formula	symmetry	system	theory	density of states within about 0.4 eV of the Fermi level [states/eV per atom]
Nb<sub>2</sub>CS<sub>2</sub>	-	2D sheet	PBEsol	0.286
AuCdSn<sub>2</sub>	No. 164	lead-for-cadmium substitution, 1 in 9	r²SCAN+rVV10	0.334